Computed values

| Crystal | Symmetry | Case | Theory | Remark | Result |
|---|---|---|---|---|---|
| diffusion of the pair of substitutional S and a vacancy on Ni sites along the Σ5 (310)[001] symmetric tilt grain boundary in CsCl-type NiAl | - | - | RPBE | not checked against measurements; a lower path may exist | migration energy barrier in the [001] direction 1.25 eV; migration energy barrier in the [1-30] direction 3.41 eV; lowest-direction migration energy relative to bulk -1.23 eV; migration barrier in the easiest direction minus the bulk's, plus the segregation energy -3.18 eV |
| amorphous HfO2 between Ru(0001) electrodes | - | Hf atom (bonded to 5 O at 2.09 to 2.21 Å and 1 Ru at 2.69 Å; 2.5 Å into the amorphous HfO2 from the electrode's outer plane) in a stack | LAK ΔSCF on r²SCAN geometries | atoms' shifts narrowly missed their lab check; one small model of the interface; the stack has a lower, rebuilt form; the oxide's binding energies are probably too high | Hf 4f binding energy relative to gas-phase HfF<sub>4</sub> (solid referenced to the Fermi level, gas to the vacuum level) -9.12 eV |
| Mo(110), with half a layer of O in threefold hollows (2×1) | - | O atom (in C5HF6O2; bonded to C, and to 3 Mo of the surface; one of 2 alike) of reacted hexafluoroacetylacetone (enol) (split into C5HF6O2 (on Mo) and H (on O)), coverage 0.89 per nm² | PBEsol ΔSCF on r²SCAN+rVV10 geometries | its lab check passed, but had no case like this; other products may be lower | O 1s BE (vs. E<sub>F</sub>, one-point calibration to experiment) 532.30 eV |
| Al(CH<sub>3</sub>CH(CH<sub>2</sub>)CH<sub>3</sub>)2Cl* decomposition to Al(CH<sub>3</sub>CH(CH<sub>2</sub>)CH<sub>3</sub>)2* + Cl* on the Al termination of Al<sub>3</sub>Ti(110) | - | - | r²SCAN+rVV10//rev-vdW-DF2 | the same calculation in rev-vdW-DF2 missed its lab check | E<sub>a</sub> from the adsorbed reactant 0.39 eV; transition-state energy referenced to the vapour-phase reactant -1.19 eV |
| non-crystalline SiO<sub>2</sub> with 4.1 surface OH groups per square nanometer | - | reaction O-[C3H9Si]* + RuCp2 → O-Ru(C5H5)* + [C3H9Si]C5H5 (RuCp2 = bis(cyclopentadienyl)ruthenium) at a full inhibitor layer of (dimethylamino)trimethylsilane (bound by SiMe3(NMe2) + H* → SiC3H9* + C2H7N; 2.8 per nm²), less one molecule per cell,, at a gas pressure of 10 Pa, in a 1.45 nm² simulation cell | transition-state theory on optB88-vdW//r²SCAN+rVV10 | not checked against measurements; a higher saddle may lie on the way; an unconfirmed saddle; one patch of a glass that a learned potential made; the slab has a lower form; with estimated vibrations | log10 of the forward rate constant from the adsorbed state (s⁻¹) at 250 °C -25.1 |
| Si(100)-(2×1), with one OH and one H on each dimer, and every OH on the same side of the row | - | recoil ejection of H from the surface, outermost H coordinated to 1 O of the surface, kicked straight out along the normal, lateral cell area 1.18 nm², 0 K | r²SCAN molecular dynamics | this method missed its lab check on differences between elements' cohesive energies; from the kinematics of one elastic head-on hit from behind, so not a sputtering threshold | E<sub>min</sub> for He ions to deliver the threshold recoil 8.31 eV; E<sub>min</sub> for Ne ions to deliver the threshold recoil 29.5 eV; E<sub>min</sub> for Ar ions to deliver the threshold recoil 55.6 eV; E<sub>min</sub> for Kr ions to deliver the threshold recoil 114 eV; E<sub>min</sub> for Xe ions to deliver the threshold recoil 177 eV; electron beam energy at the knock-on threshold 2.45 keV |
| amorphous In-Ga oxide (In:Ga = 1:2) | - | O atom (bonded to 1 In and 2 Ga; 3.87 Å from the defect) at an O vacancy (charge +2; the missing O was bonded to 4 Ga; nearest metals Ga at 2.1 Å, Ga at 2.1 Å, Ga at 2.1 Å, Ga at 2.2 Å and Ga at 3.3 Å) | r²SCAN | such values missed their lab check; a learned potential made the glass | C_Q(¹⁷O) 5.33 MHz; asymmetry η<sub>Q</sub> of the quadrupole coupling tensor 0.29 |
| non-crystalline HfO<sub>2</sub> carrying 6.7 OH per nm² of surface | - | O atom (bonded to H and O, and to Hf of the surface; donating an H bond to O) of intact adsorbed H2O2, surface coverage 0.84 nm⁻² | r²SCAN on r²SCAN+rVV10 geometries | one small patch, and a learned potential made the glass | ground-state QTAIM charge of O -0.72 e |
| gas-phase dissociative ionization e⁻ + TaCl4(NEtMe) → TaCl3(NEtMe)⁺ + Cl + 2 e⁻ | - | - | PBE0-D3(BJ)//ωB97X-D3(BJ) | not checked against measurements | minimum energy thermochemically required for the reaction at 0 K 10.09 eV |
| the reaction BHCl2* → BHCl* + Cl* on Rh(111) | - | - | r²SCAN+rVV10//rev-vdW-DF2 | not checked against measurements; the slab's lower magnetic state isn't used | energy change of the surface reaction, each species adsorbed on its own -0.24 eV |
| gaseous Ni(OH)(acac) | - | name: (acetylacetonato)(hydroxo)nickel | r²SCAN-D4//ωB97X-D3(BJ) | the singlet is spin-contaminated, so the true gap may differ much | S–T gap E<sub>singlet</sub> − E<sub>triplet</sub> (without ZPVE) 0.33 eV |
| Mo<sub>3</sub>Al | Pm-3n, cubic | F interstitial, HF and H<sub>2</sub> partial pressures of 1 bar each, compound formation neglected | r²SCAN | not checked against measurements | base-10 logarithm of the solid solubility of fluorine at 100 °C in atoms per matrix atom -56.4; base-10 logarithm of the solid solubility of fluorine at 400 °C in atoms per matrix atom -33.2; base-10 logarithm of the solid solubility of fluorine at 800 °C in atoms per matrix atom -22.4 |
| amorphous InGaZnO4 of low density (4.75 g/cm³) | - | O atom (bonded to 2 Ga and 1 Zn; 2.74 Å from the defect) at interstitial H (charge -1; as a hydroxyl; nearest metals Zn at 2.5 Å, In at 2.8 Å, Ga at 2.9 Å, In at 2.9 Å and Ga at 3.5 Å) | r²SCAN | such values missed their lab check; a learned potential made the glass; it may ionize in a larger cell; metals trap two of the electrons, and in HSE06 such forms are almost never as stable as charge +1; includes a lasting rearrangement of the glass | C_Q(¹⁷O) 5.41 MHz; asymmetry η<sub>Q</sub> of the quadrupole coupling tensor 0.44 |
| 4H-SiC | - | Fe interstitial, 4H polytype, charge -1, spin 1/2, about C1 symmetry, nucleus: Si with 4 C at 1.87 to 1.95 Å and 1 Fe at 2.25 Å, 2.25 Å from the atom with the most spin | DD-PBE0 on HSE06 geometries | the isotropic part lacks core polarization | isotropic part of the ²⁹Si hyperfine tensor 9.60 MHz; anisotropic ²⁹Si hyperfine constant b (A∥ = a + 2b) -0.99 MHz |
| dissociation of adsorbed NH into adsorbed H and N on Al-terminated θ-CuAl<sub>2</sub>(001) | - | - | rev-vdW-DF2 | not checked against measurements | energy change of the surface reaction, each species adsorbed on its own 0.58 eV |
| bare W(110) | - | reaction Hf(OiPr)4 → Hf(OiPr)3* + OiPr* (Hf(OiPr)4 = tetraisopropoxohafnium) at a full inhibitor layer of acetic acid (bound by AcOH → C2H3O2* + ½ H2; 7.4 per nm²), less one molecule per cell,, 1.48 nm² cell | rev-vdW-DF2//r²SCAN+rVV10 | not checked against measurements; a higher saddle may lie on the way; the inhibitors move aside, over an unknown barrier | E<sub>TS</sub> − E(separated reactants) 3.34 eV; activation barrier relative to the adsorbed state 3.98 eV; change in transition-state energy due to the inhibitor (inhibited − uninhibited, most favorable site on each) 6.24 eV |